Simulation summary

| Crystal | Space group | Method | Remark | Result |
|---|---|---|---|---|
| Ba<sub>5</sub>CAs<sub>2</sub> | P-1 | r²SCAN | the magnetic order is undecided | largest atomic moment 0.07 μB; magnetisation 0.00 T; size of the spin polarisation at Fermi level 0.00 % |
| nickel technetium oxide (NiTcO<sub>3</sub>) | R-3 | r2SCAN+U | the magnetic order is undecided | largest atomic moment 1.64 μB; magnetisation 0.00 T; lead of parallel spins over the best other order -175 meV per magnetic atom |
| Co<sub>8</sub>Sn intermetallic | I4/mmm | r²SCAN | - | largest atomic moment 1.90 μB; magnetisation 1.55 T; size of the spin polarisation at Fermi level 50 %; lead of parallel spins over the best other order 149 meV per magnetic atom |
| copper cobalt oxide (Cu<sub>2</sub>Co<sub>3</sub>O<sub>4</sub>) | P1 | r2SCAN+U | - | largest atomic moment 2.48 μB; magnetisation 0.00 T; lead of parallel spins over the best other order -65 meV per magnetic atom |
| copper cobalt oxide (CuCo<sub>2</sub>O<sub>3</sub>) | P3m1 | r2SCAN+U | - | largest atomic moment 2.35 μB; magnetisation 0.00 T; lead of parallel spins over the best other order -93 meV per magnetic atom |
| Co<sub>2</sub>Rh intermetallic | Fd-3m | r²SCAN | - | largest atomic moment 2.11 μB; magnetisation 1.57 T; size of the spin polarisation at Fermi level 62 %; lead of parallel spins over the best other order 225 meV per magnetic atom |
| lanthanum chromium boride (La<sub>2</sub>Cr<sub>2</sub>B<sub>3</sub>) | C2/m | r²SCAN | - | largest atomic moment 1.96 μB; magnetisation 0.00 T; size of the spin polarisation at Fermi level 0.00 %; lead of parallel spins over the best other order -94 meV per magnetic atom |
| C4N5S3 | P-1 | r2SCAN+rVV10 | - | largest atomic moment 0.23 μB; magnetisation 0.00 T; lead of parallel spins over the best other order -23 meV per magnetic atom |